First-principles data

r2SCAN+rVV10 run on uncovered Mo(110) surface, reaction Cu(acac)2 → Cu(acac)* + acac* (dissociative adsorption), A = 1.12 nm² per surface cell (remark: crowded by its periodic images; the saddle covers only a later part of the step; the saddle may be that of another motion) finished: TS bond length of the shorter of the two Cu–O bonds that are cleaved = 1.95 Å, transition-state interatomic distance of the Cu–O bond broken in the reaction, larger of two values = 3.60 Å, lower bound on the size of the imaginary frequency along the reaction coordinate at the TS = 83 1/cm